First-principles data

hybrid DFT (HSE06) gives V_O defect in the interface region of a-ZrO2 on a-Al2O3 (a-ZrO2 side, 3.1 Å from interface 2, site with 2 Zr nearest neighbors) (remark: one site in one model; a lower structure may be missing; this method missed its lab check) a thermodynamic transition level ε(+2/+1) relative to the valence band maximum of amorphous ZrO2 of 3.99 eV, a CTL (+2/+1) depth below the a-ZrO2 CBM of 1.07 eV, a thermodynamic transition level ε(+2/+1) relative to the valence band maximum of amorphous Al2O3 of 3.61 eV and a CTL (+2/+1) depth below the a-Al2O3 CBM of 1.83 eV.